First-principles data

Formula  Space group  Theory  Mean atomic volume [A^3/atom]
monoclinic Cs$_3$La$_2$LuS$_6$  C2/m  PET-OMat-S (machine-learned potential)  31.4